Calculations on a C atom (bonded to H, C and N; one of 2 alike) of intact adsorbed 1,3-dimethylimidazol-2-ylidene on OH-terminated m-ZrO<sub>2</sub>(-111) (4.5 bridging OH nm⁻²) (θ = 0.75 nm⁻²) with HSE06 ΔSCF on r2SCAN+rVV10 geometries (remark: not checked against measurements; a bond of the surface opens) yield a core-level C 1s binding-energy shift (relative to C bonded to H, C and N in gaseous IMe) of 0.00 eV.
With r2SCAN+rVV10 on rescaled r2SCAN geometries, we obtain for interstitial F in VC (Fm-3m) (most stable site, F takes a site of C and pushes that atom out, F next to 6 V and 4 C, host C displaced off the lattice sites, F taken from F2 gas) (remark: not checked against measurements; run without spin, though r2SCAN would give the crystal moments) a solution energy (without zero-point energy) of -0.09 eV and a solution energy (with zero-point energy from r2SCAN) of -0.07 eV.
Calculations on Co(CO)<sub>4</sub>* → Co(CO)<sub>3</sub>* + CO* on the (100) face of CoSi, Co/Si-terminated, with 3.4 CO nm⁻² preadsorbed (supercell area of 1.17 nm²) with r2SCAN+rVV10//rev-vdW-DF2 (remark: the same calculation in rev-vdW-DF2 missed its lab check on clean surfaces' barriers; it may split as it lands; only an estimate, as no saddle converged; the slab's lower magnetic state isn't used) yield an activation barrier from the adsorbed reactant of 0.19 eV.
Calculations on an Al atom occupying a Hf lattice site paired with a Ta atom occupying a Hf lattice site in ordered Hf<sub>0.5</sub>Zr<sub>0.5</sub>O<sub>2</sub> (Pc) (polar orthorhombic phase, Hf and Zr in alternate (001) planes, charge -1, spin 1/2, about C1 symmetry, nucleus: Hf with 7 O at 2.04 to 2.26 Å, 3.78 Å from the atom with the most spin) with r2SCAN on HSE06 geometries yield a net spin on the atom (in its Voronoi cell) of 0.006 electrons.
Calculations on a Mg atom occupying a Hf lattice site paired with a Nb atom occupying a Hf lattice site in monoclinic hafnium(IV) oxide (charge -2, spin 1/2, about C1 symmetry, nucleus: O with 1 Nb at 1.92 Å, 1 Mg at 2.05 Å and 1 Hf at 2.08 Å, 1.92 Å from the atom with the most spin) with hybrid DFT (HSE06) yield a principal ¹⁷O hyperfine value (smallest in size) of 6.67 MHz, a principal ¹⁷O hyperfine value (middle in size) of -8.67 MHz, a principal ¹⁷O hyperfine value (largest in size) of 12.2 MHz and a core-polarization part of the isotropic ¹⁷O hyperfine coupling of 0.92 MHz.
Calculations on the band of the C-H stretch of CH3 bonded to two Rh (the lower in wavenumber of 2 such; one mode per cell) at the reacting site after the step AlMe3 → AlMe2* + Me* on bare Rh(111) (1.0 nm² cell) with DFT (PBEsol) (remark: such values missed their lab check in r2SCAN+rVV10; the product may have lower forms) yield a harmonic wavenumber of 2093 cm-1.
Calculations on gaseous Al(CH3CH(CH3)O)(CH3C(O)O)(CH3) with ωB97X-D3(BJ) yield a dipole moment of 3.14 D.
With r2SCAN+rVV10, we obtain for a C atom (in C10H29N5Ta; bonded to 3 H and N; C-N 1.51 Å; one of 2 alike) of reacted Ta(NMe2)5 (split into C8H23N4Ta (on N and Si), H (on N) and C2H6N (on Si)) on pristine β-Si<sub>3</sub>N<sub>4</sub>(0001) (θ = 0.67 nm⁻²) (remark: the surface is metastable, as it has a lower form; other products may be lower) a shortest bond length C-H of 1.08 Å, a longest bond length C-H of 1.09 Å and a height above the adsorbate-free surface's top heavy atom of 1.6 Å.
Calculations on near-interface Zn_Hf in an a-HfO<sub>2</sub>/a-InGa<sub>3</sub>Zn<sub>2</sub>O<sub>8</sub> stack (interface 2, depth 5.6 Å into a-HfO<sub>2</sub>, 7 oxygen neighbors) with hybrid DFT (HSE06) (remark: one site in one model; shallow levels aren't counted; includes a wider rearrangement of the stack) yield a stable charge with the Fermi level at the VBM of amorphous InGa3Zn2O8 of 2 e and a stable charge with the Fermi level at the CBM of amorphous InGa3Zn2O8 of -2 e.
Calculations on a Ca atom occupying a Ga lattice site in ordered Ga<sub>0.25</sub>Al<sub>0.75</sub>P (P-43m) (ordered alloy) with DD-RSH-CAM (remark: not converged with the cell's size; a lower state may be missing; this method missed its lab check) yield a transition level above valence band (0/-1) of 0.51 eV and a transition level below conduction band (0/-1) of 1.96 eV.
Calculations on the elementary step Al(CH<sub>3</sub>O)Cl* → AlCl* + CH<sub>3</sub>O* on the Al-terminated D0₂₃-ZrAl<sub>3</sub>(110) slab with optB88-vdW//rev-vdW-DF2 (remark: the same calculation in rev-vdW-DF2 missed its lab check) yield an activation barrier from the adsorbed reactant of 0.69 eV.
With HSE06 on r2SCAN+rVV10 geometries, we obtain for monoclinic (P21/c) Hf0.5Zr0.5O2 with Ba on 6.25% of the cation sites and compensating vacancies on 3.12% of the O sites (clamped to the polar phase's (001) plane at -2% biaxial strain, in its own lowest orientation, one quasi-random Hf15Zr15Ba2O62 cell) (remark: not checked against measurements) an energy relative to the polar Pca21 film of -25.7 meV per formula unit.
Calculations on SiH<sub>2</sub>Cl<sub>2</sub>* dissociating into SiHCl<sub>2</sub>* and H* on Ru/Si-terminated RuSi (CsCl type) (110) precovered with 2.1 trimethylenemethane per square nanometre (0.97 nm² cell, tmm: trimethylenemethane) with RPBE//rev-vdW-DF2 (remark: the surface itself rearranges; the layer rearranges into a higher form than its reference, and a lower one may exist; an adsorbed state may be short-lived; it may split as it lands) yield an activation barrier from the adsorbed reactant of 0.22 eV.
Calculations on the ligand transfer F* + Ga(CH3)3 → CH3* + GaF(CH3)2, which hands CH3 to a top Mg atom (originally bonded to 5 F) on MgF<sub>2</sub> (110) surface (1.58 nm² supercell) with rev-vdW-DF2//r2SCAN+rVV10 (remark: r2SCAN+rVV10 missed its lab check on barriers; a lower path may exist; no saddle was found; the ligand ends on another atom) yield an activation barrier (from the adsorbed state) of 2.36 eV.
Calculations on the combined attack of HF and H<sub>3</sub>O⁺ on a Ge(SiH<sub>3</sub>)<sub>3</sub>-OH cluster representing SiGe with Ge–O bond rupture in aqueous medium (3 more explicit waters, c(etchant) = 1 mol/L, etchant preassembled, direct reaction with no adduct, alternative to the lowest route found) with ωB97M-V/SMD//B3LYP-D4 (remark: this method missed its lab check; rough, as a constrained structure stands in for a saddle) yield a Gibbs energy barrier at 25 °C (largest rise from the reactants or any minimum reached first) of 32.0 kJ/mol.
Calculations on theta-phase CuAl<sub>2</sub>, (101)[010] symmetric tilt GB, Zr on Cu site (A = 0.92 nm² per solute) with RPBE (remark: not checked against measurements; a lower structure of the clean boundary exists; a lower, rearranged form isn't counted; may depend strongly on the coverage) yield a Rice-Wang change in the work of separation per solute atom (negative if embrittling) (solute at its most stable site on either fracture surface) of -0.28 eV.
Calculations on grain-boundary diffusion of interstitial B along the Σ3 (111)[1-10] STGB of CsCl-type RhAl with RPBE (remark: not checked against measurements) yield a segregation energy from the same defect in bulk RhAl (negative if bound) of -2.89 eV.
Calculations on an O atom (bonded to 1 H at 0.97 Å and 2 Hf at 2.10 to 2.29 Å; bonded to the added H; 1.4 Å into the amorphous HfO2 from the interface) at an O vacancy with added 2 H (charge +4; 0.7 Å into the amorphous HfO2 from the interface) in a stack of amorphous In<sub>3</sub>GaZn<sub>2</sub>O<sub>8</sub> capped with amorphous HfO<sub>2</sub> with PBEsol ΔSCF on HSE06 geometries (remark: atoms' shifts narrowly missed their lab check; one small model of the interface; includes a wider rearrangement of the stack; the passivant doesn't stay bonded at the defect) yield a core-level O 1s binding-energy shift (relative to the same atom without the defect) of 2.21 eV, an initial-state part of the O 1s shift (relative to the same atom without the defect) of 1.36 eV and a final-state (screening) part of the O 1s shift (relative to the same atom without the defect) of 0.85 eV.
Calculations on the reaction Si* + 2 Al(CH3)3(g) → [2 Al in Si's place, with 2 CH3 adsorbed]* + Si(CH3)4(g) at a top Si atom (originally bonded to 4 O) on amorphous SiO<sub>2</sub> with 1.4 free OH groups per square nanometre (1.45 nm² supercell) with HSE06-D3(BJ)//r2SCAN+rVV10 (remark: not checked against measurements; a state may be metastable; another Si also takes a fifth neighbour, which the equation doesn't show; one patch of a glass that a learned potential made; the site is in a strained three-membered ring; the surface is metastable, as it has a lower form) yield a reaction energy of the conversion of -5.12 eV.
With harmonic transition-state theory on RPBE//rev-vdW-DF2, we obtain for the surface reaction Al(CH<sub>3</sub>)<sub>2</sub>Cl* → Al(CH<sub>3</sub>)<sub>2</sub>* + Cl* on aluminum-terminated Al<sub>3</sub>Ti(110) precovered with 3.6 CH<sub>3</sub>CH(CH<sub>3</sub>)O/nm² (supercell area of 1.4 nm²) (remark: the layer rearranges into a higher form than its reference, and a lower one may exist; an adsorbed state may be short-lived; the saddle has no imaginary mode on a rigid slab; may be too fast, as any rise to the separated fragments isn't counted; the reactant is unbound in this method, so this means little) a log10 of the forward rate constant in s⁻¹ (200 °C) of 5.4, a log10 of the forward rate constant in s⁻¹ (300 °C) of 6.5 and a log10 of the forward rate constant in s⁻¹ (400 °C) of 7.4.
Calculations on a Zn atom (neighbours O at 2.01, 2.03 and 2.07 Å; H at 1.73 Å; nearest metal Zn at 3.06 Å; 1.73 Å from the defect) at an O vacancy holding one H (charge -1; as H on metal; the missing O was bonded to 1 In and 2 Zn; nearest metals Zn at 1.7 Å, In at 1.9 Å, Zn at 2.0 Å, Zn at 3.1 Å and Zn at 3.4 Å) in a-In-Zn-O (cation ratio In:Zn = 1:1) with HSE06 on r2SCAN geometries (remark: such values missed their lab check; a learned potential made the glass; it may ionize in a larger cell; metals trap two of the electrons, and in HSE06 such forms are almost never as stable as charge +1) yield a quadrupole coupling C_Q of ⁶⁷Zn of 15.3 MHz and a field-gradient asymmetry η of 0.88.
Calculations on the ligand transfer F* + B(CH3)3 → CH3* + BF(CH3)2, which hands CH3 to a top Al atom (originally bonded to 6 F) on α-AlF<sub>3</sub>(01-12), six-coordinated site (1.92 nm² supercell) with RPBE//r2SCAN+rVV10 (remark: r2SCAN+rVV10 missed its lab check on barriers; a higher saddle may lie on the way; a more strongly bound state lies off this path; the saddle may be that of another motion) yield an overall barrier (largest rise from any state to a later one, desorption included) of 1.32 eV.
Calculations on the reaction SiH(CH3)3* → Si(CH3)3* + H* on Pt(111) with harmonic transition-state theory on optB88-vdW//rev-vdW-DF2 (remark: the same calculation in rev-vdW-DF2 missed its lab check on barriers; the path may rise further; it probably has a faster way to split; only an estimate, as no saddle converged) yield a log10 of the forward rate constant in s⁻¹ (200 °C) of 5.6, a log10 of the forward rate constant in s⁻¹ (300 °C) of 6.6, a log10 of the forward rate constant in s⁻¹ (400 °C) of 7.3, a log10 of the backward rate constant in s⁻¹ (300 °C, per site at unit coverages) of -5.1 and a log10 of the reaction probability per collision from the gas (300 °C) of -3.2.
With PBE0-D3(BJ)//ωB97X-D3(BJ), we obtain for the gas-phase dissociative ionization e⁻ + SeMe(NEt2) → Se(NEt2)⁺ + CH3 + 2 e⁻ (remark: not checked against measurements) a thermochemical threshold energy at 0 K of 9.67 eV.